Crystal  Space group  Method  Result
BaSrRhSi  R3m, rhombohedral  DFT (r2SCAN)  ρ 4.388 g cm⁻³; mean nearest-neighbour (NN) spacing 2.846 Å; cell parameter a 4.226 Å; c-axis lattice parameter 26.12 Å; average of the 3 shortest interatomic distances from the Si site 2.441 Å
ZrIr₇  Fm3̄m, cubic  DFT (r2SCAN)  ρ 20.05 g cm⁻³; mean nearest-neighbour (NN) spacing 2.760 Å; cell parameter a 7.807 Å; average of the 12 shortest interatomic distances from the Zr site 2.760 Å
La₂PdCu  P4/mmm, tetragonal  DFT (r2SCAN)  ρ 7.596 g cm⁻³; mean nearest-neighbour (NN) spacing 3.164 Å; cell parameter a 3.677 Å; c-axis lattice parameter 7.239 Å; average of the 8 shortest interatomic distances from the La site 3.168 Å
NbPd₆Cu  Amm2, orthorhombic  DFT (r2SCAN)  ρ 11.18 g cm⁻³; mean nearest-neighbour (NN) spacing 2.712 Å; cell parameter a 7.741 Å; lattice parameter b 5.526 Å; c-axis lattice parameter 16.56 Å
Ti₄MoAl₃  P4/mmm, tetragonal  DFT (r2SCAN)  ρ 4.774 g cm⁻³; mean nearest-neighbour (NN) spacing 2.742 Å; cell parameter a 3.272 Å; c-axis lattice parameter 11.97 Å; average of the 8 shortest interatomic distances from the Al site 2.767 Å
Li₂SiSeO₆  R3, rhombohedral  hybrid DFT (HSE06)  ρ 3.983 g cm⁻³; mean nearest-neighbour (NN) spacing 1.812 Å; cell parameter a 4.696 Å; c-axis lattice parameter 14.21 Å; average of the 6 shortest interatomic distances from the Se site 1.784 Å
Pd8Ga2Bi  C2/m  DFT (r2SCAN)  ρ 11.42 g cm⁻³; mean nearest-neighbour (NN) spacing 2.543 Å; cell parameter a 14.37 Å; lattice parameter b 4.000 Å; c-axis lattice parameter 6.447 Å; angle between the a and c axes of the conventional cell 109.7 degrees
GaAl₃P₃As  R3m, rhombohedral  hybrid DFT (HSE06)  ρ 3.136 g cm⁻³; mean nearest-neighbour (NN) spacing 2.385 Å; cell parameter a 7.814 Å; c-axis lattice parameter 9.568 Å; average of the 4 shortest interatomic distances from the As site 2.432 Å